We ran r2SCAN on carbon in an interstitial position in Ni₂GaGe (nickel gallium germanide) (P2₁, #4) and found that its binding energy of an extra carbon atom to the host lattice is -3.69 eV, its volume change on inserting one C atom is 11.8 Å3 and its change in total cell magnetisation on addition of one carbon atom is 0.00 μB.

We ran r2SCAN on carbon in an interstitial position in HfNi₄As₂ (hafnium nickel arsenide) (P4₂/mnm, #136) and found that its binding energy of an extra carbon atom to the host lattice is -2.32 eV, its volume change on inserting one C atom is 12.7 Å3 and its change in total cell magnetisation on addition of one carbon atom is 0.00 μB.

We ran r2SCAN on carbon in an interstitial position in AuBe5-type UPt₅ and found that its binding energy of an extra carbon atom to the host lattice is -1.42 eV, its volume change on inserting one C atom is 8.6 Å3 and its change in total cell magnetisation on addition of one carbon atom is -0.14 μB.

We ran r2SCAN on carbon in an interstitial position in Ni₃Ga₂Ge (nickel gallium germanide) (P6/mmm, #191) and found that its binding energy of an extra carbon atom to the host lattice is -2.84 eV, its volume change on inserting one C atom is 3.5 Å3 and its change in total cell magnetisation on addition of one carbon atom is 0.00 μB.